Simulation summary

V₅WMo₄ [P4/mmm] | DFT (r2SCAN) | V_zz at the W nucleus: 2.04 ×10²¹ V/m² | EFG asymmetry (W): 0.00
MgCrFe₂B₄ [Pmmm] | DFT (r2SCAN) | elastic constant C44: 129 GPa | elastic constant C55: 119 GPa | elastic constant C66: 170 GPa